Calculated properties

Ti4FePd3 (space group P4/mmm, no. 123) by SevenNet-0 (machine-learned potential) -> heat of formation -0.57 eV per atom